formula, space group, theory, result
Li₂BF₅, "I4₁/amd, No. 141", r²SCAN, a 5.171 angstrom; c 11.84 angstrom; crystal density 2.511 g cm⁻³; mean nearest-neighbour distance 1.611 angstrom; average distance between Li and its 6 nearest neighbours 2.021 angstrom
MgAgKSeS, "P1̄, No. 2", GGA-PBEsol, formation energy per atom -0.93 eV/atom